When a neutral N vacancy in HfMoN2 in P3m1 (36-atom cell) is calculated with PBE, the DOS near EF (about ±0.4 eV) is 0.453 states/eV per atom.
When the (101) surface of CuO in P42/mmc (7.7 Å film) is calculated with MACE-MPA-0 (machine-learned potential), the surface energy is 0.5 J m⁻².